According to HSE06, trigonal RbAlAsH [P3m1] has a calculated band gap of 2.86 eV.
At the HSE06 level, tetragonal KHS [I4mm] shows a calculated band gap of 3.96 eV.